First-principles data

Within r2SCAN, Ba4SrAl6 (P-6m2) is found to have a volume of 32 Å³ per atom.

Hf2VSi2 (P4/mbm) was studied in r2SCAN, where its volume equals 16 Å³ per atom.